Calculated properties

1. B2 HK, -1.2% biaxial strain parallel to (001): PBEsol static dielectric constant 10.1
2. RbTaF6 (Fm-3m), +2% uniaxial strain along [001], other dimensions held: SG4 static dielectric constant 3.8